Simulation summary

The (001) surface of rutile TiO2 (P42/mnm) (7.4 Å film) was studied in r²SCAN, where its average nearest-neighbour interatomic distance equals 1.872 angstrom, its extent of the slab's atomic coordinates along the surface normal equals 5.934 angstrom and its shortest interatomic contact equals 1.810 angstrom. Within GGA-PBEsol, a (110) slab of tetragonal Al2 Co1 Ni2 Pt1 (P4mm) (8.0 Å thick) is found to have an average nearest-neighbour interatomic distance of 2.406 angstrom, an extent of the slab's atomic coordinates along the surface normal of 6.344 angstrom and a shortest interatomic contact of 2.321 angstrom. A (010) slab of monoclinic CaO2 (calcium peroxide) (C2/c) (8.9 Å thick) was studied in HSE, where its average nearest-neighbour interatomic distance equals 1.746 angstrom, its extent of the slab's atomic coordinates along the surface normal equals 7.553 angstrom and its shortest interatomic contact equals 1.451 angstrom. Within r²SCAN, a (100) slab of orthorhombic ruthenium diboride (10.0 Å thick) is found to have an average nearest-neighbour interatomic distance of 1.898 angstrom, an extent of the slab's atomic coordinates along the surface normal of 8.467 angstrom and a shortest interatomic contact of 1.710 angstrom. The (11-20) surface of Mg7Pd2Ag (P3m1) (9.2 Å film) was studied in r²SCAN, where its average nearest-neighbour interatomic distance equals 2.666 angstrom, its extent of the slab's atomic coordinates along the surface normal equals 8.335 angstrom and its shortest interatomic contact equals 2.582 angstrom. A (110) slab of tetragonal Co1 Ni4 Sc5 (P4/mmm) (4.4 Å thick) was studied in GGA-PBEsol, where its average nearest-neighbour interatomic distance equals 2.455 angstrom, its extent of the slab's atomic coordinates along the surface normal equals 2.361 angstrom and its shortest interatomic contact equals 2.421 angstrom. Within GGA-PBEsol, a (010) slab of orthorhombic Fe5 Zn1 (Cmmm) (17.8 Å thick) is found to have an average nearest-neighbour interatomic distance of 2.415 angstrom, an extent of the slab's atomic coordinates along the surface normal of 15.99 angstrom and a shortest interatomic contact of 2.362 angstrom. A (11-20) slab of rhombohedral Cd3 S3 Te1 Zn1 (R3m) (4.1 Å thick) was studied in GGA-PBEsol, where its average nearest-neighbour interatomic distance equals 2.331 angstrom, its extent of the slab's atomic coordinates along the surface normal equals 4.378 angstrom and its shortest interatomic contact equals 2.221 angstrom.